crystal, system, functional, remark, nearest-neighbor distance of the projectile at t = 1.2 fs [Å], nearest-neighbor distance of the projectile at t = 7.1 fs [Å], nearest-neighbor distance of the projectile at t = 13 fs [Å], nearest-neighbor distance of the projectile at t = 19 fs [Å], nearest-neighbor distance of the projectile at t = 25.3 fs [Å], nearest-neighbor distance of the projectile at t = 30 fs [Å]
clean W(110), "one impact of a neutral 25 eV Ar atom, incident along the normal, on a line that passes 0.87 Å from W at the top and 0.84 Å from W 2.1 Å below the top, slab at 0 K, depths below the host's highest atom, negative above it", r2SCAN molecular dynamics, "one trajectory, not a mean", 4.26, 3.63, 3.00, 2.39, 1.81, 1.60